DFT results

formula  symmetry  system  functional  remark  result  measured
CoCrRhSe₄  Cm, #8  spins 120° spiral  LDA  -  largest single-site spin moment (m_max) 2.382 μB; magnetic energy difference ΔE vs. the FM-start calculation 1.837 meV per Cr atom  -
NiTiO3  R-3  R-3 order with 62% unlike pairs  r2SCAN  not the ground state  largest single-site spin moment (m_max) 1.636 μB; relative energy vs. the R3̄ ordering with 25% heteroatomic pairs 70.07 meV/atom  NiTiO3 (ilmenite, R-3): ordered moment = 2.25 μB (for Ni)
TaV₂MoO₆  R3, #146  +1.6% biaxial strain in the (0001) plane  HSE06  doubtful  largest single-site spin moment (m_max) 2.259 μB  -
CrAsSe  Pca2₁, #29  spins 90° spiral  HSE06  -  largest single-site spin moment (m_max) 3.135 μB  -
RbCrI3  C2/m  spins ferromagnetic  PBEsol  -  largest single-site spin moment (m_max) 3.615 μB  -
PuTl3  Pm-3m  +4.5% biaxial strain in the (111) plane, other dimensions held  PBEsol  doubtful: the result may have an error that comes from the set-up or the analysis  largest single-site spin moment (m_max) 5.439 μB  -
Pu₂SOF₂  P4̄m2, #115  P-4m2 order with 67% unlike pairs  HSE12  -  largest single-site spin moment (m_max) 4.530 μB  -
copper metasilicate  Pmma, #51  -  LDA  not the ground state  largest single-site spin moment (m_max) 0.640 μB  -
In₂Ga₂ZnCuO₈  Pm, #6  -2% uniaxial strain along [010]  r2SCAN  -  largest single-site spin moment (m_max) 0.684 μB; energy relative to the unstrained structure 1.776 meV/atom; uniaxial stress (tension positive) -2.566 GPa  -
Sr₃RuO₆  C2/m, #12  -  HSE06  -  largest single-site spin moment (m_max) 1.452 μB  -
neptunium tribromide  P6₃/m, #176  +1.6% biaxial strain in the (0001) plane  HSE06  -  largest single-site spin moment (m_max) 3.838 μB; energy relative to the unstrained structure 1.350 meV/atom; direction-averaged in-plane stress σ_ip (positive for tension) 0.418 GPa  -
Lu₂VNiO₆  R3̄, #148  on the lattice of La2VNiO6  r2SCAN  -  largest single-site spin moment (m_max) 1.650 μB  -
Ra₂LaOsO₆  Fm3̄m, #225  +1% biaxial strain in the (001) plane  HSE06  -  largest single-site spin moment (m_max) 2.229 μB  -
Li₁₄Mn₂O₉  P3̄, #147  +2% biaxial strain in the (0001) plane  r2SCAN  -  largest single-site spin moment (m_max) 3.992 μB; energy relative to the unstrained structure 3.296 meV/atom; direction-averaged in-plane stress σ_ip (positive for tension) 2.772 GPa  -
Ca2AlCrF10  P-1  at 6 GPa  SCAN0  -  largest single-site spin moment (m_max) 2.862 μB  -
VPtSe3Te  Cm  +2% biaxial strain in the (100) plane  rev-vdW-DF2  -  largest single-site spin moment (m_max) 1.099 μB; energy relative to the unstrained structure 4.742 meV/atom; direction-averaged in-plane stress σ_ip (positive for tension) 1.895 GPa  -
NpNi₂Si₂  I4/mmm, #139  +1.5% biaxial strain in the (110) plane  PBEsol+SOC  -  largest single-site spin moment (m_max) 3.027 μB; max. abs. orbital moment on a single atom 3.210 μB  -
CaCoF₅  C2/m, #12  -3% biaxial strain in the (001) plane  r2SCAN  -  largest single-site spin moment (m_max) 3.212 μB; direction-averaged in-plane stress σ_ip (positive for tension) -8.267 GPa  -
Rb₂MgMnF₆  Fm3̄m, #225  spins alternating (111) planes  TPSSh  -  largest single-site spin moment (m_max) 4.636 μB  -
Cr₂VNb₂N₅  P1, #1  -  HSE06  doubtful  largest single-site spin moment (m_max) 2.700 μB  -
VMo3SSe7  P3m1  -  HSE06  -  largest single-site spin moment (m_max) 1.347 μB  -
SrCrO₂  P4/mmm, #123  +1% biaxial strain in the (100) plane  HSE06  -  largest single-site spin moment (m_max) 3.440 μB; energy relative to the unstrained structure 1.891 meV/atom; direction-averaged in-plane stress σ_ip (positive for tension) 2.361 GPa  -
Nb2WVO8  Cmmm  -  r2SCAN  not the ground state; doubtful: the result may have an error that comes from the set-up or the analysis  largest single-site spin moment (m_max) 1.773 μB  -
Cr2Se2ClI  Pmm2  -  HSE06  -  largest single-site spin moment (m_max) 3.141 μB  -